DFT results

With DFT-r2SCAN, we obtain for CsCd4Sb3 [P4/mmm] a formation energy of -0.30 eV per atom.